TaNi5 (space group Cmmm, No. 65) | MACE-MPA-0 (machine-learned potential) | minimum optical phonon frequency ω_min at the Γ point (imaginary modes negative): 129.8 cm-1
IrPdCuGa (space group F-43m, No. 216) | PBEsol | minimum optical phonon frequency ω_min at the Γ point (imaginary modes negative): 147.5 cm-1